Calculated properties

- Ce6Cu2ZrO16 (Fddd): r2SCAN+U largest atom-resolved magnetic moment 0.61 μB, μ_0M_s 0.00 T, energy advantage of parallel spin alignment over the best alternative arrangement -1 meV per magnetic atom
- orthorhombic CoRu₂Si₃ (cobalt ruthenium silicide) (P2₁2₁2₁, orthorhombic): r2SCAN meta-GGA largest atom-resolved magnetic moment 1.01 μB, μ_0M_s 0.16 T, abs(P(EF)) 52 %, energy advantage of parallel spin alignment over the best alternative arrangement 22 meV per magnetic atom
- MgTi5O10 (P21/m): r2SCAN meta-GGA (remark: the magnetic order is undecided) largest atom-resolved magnetic moment 0.48 μB, μ_0M_s 0.13 T, abs(P(EF)) 100 %, energy advantage of parallel spin alignment over the best alternative arrangement -1 meV per magnetic atom
- hexagonal FeV₃N₄ (iron vanadium nitride) (P-6m2, hexagonal): r2SCAN meta-GGA largest atom-resolved magnetic moment 2.52 μB, μ_0M_s 0.00 T, abs(P(EF)) 0.00 %, energy advantage of parallel spin alignment over the best alternative arrangement -10 meV per magnetic atom
- CuNb2O6 (Immm): r2SCAN meta-GGA largest atom-resolved magnetic moment 0.65 μB, μ_0M_s 0.00 T, energy advantage of parallel spin alignment over the best alternative arrangement -11 meV per magnetic atom
- CaLa23V7BO48 (Pm): HSE06 hybrid DFT largest atom-resolved magnetic moment 1.44 μB, μ_0M_s 0.12 T, energy advantage of parallel spin alignment over the best alternative arrangement 1 meV per magnetic atom
- NiZn20Si19P40 (P1): r2SCAN meta-GGA largest atom-resolved magnetic moment 0.94 μB, μ_0M_s 0.02 T, abs(P(EF)) 73 %, energy advantage of parallel spin alignment over the best alternative arrangement 6 meV per magnetic atom
- cubic Th-V compound ThV₂₆ (Im-3m, cubic): r2SCAN meta-GGA (remark: the magnetic order is undecided) largest atom-resolved magnetic moment 0.99 μB, μ_0M_s 0.00 T, abs(P(EF)) 0.00 %, energy advantage of parallel spin alignment over the best alternative arrangement -11 meV per magnetic atom